compound, case, functional, remark, ground-state Bader charge of Mo [e], "QTAIM charge of Mo in the presence of the core hole, including the hole's charge [e]"
clean (110) surface of molybdenum, "surface Mo atom (bonded to 10 Mo, and to C of the adsorbate; level with the adsorbate-free surface's top heavy atom; one of 2 alike) beside the adsorbed product of the step GaMe3 → GaMe2* + Me*, adsorbate coverage of 0.89 per nm²", r²SCAN on r²SCAN+rVV10 geometries, the product may have lower forms, 0.12, -0.31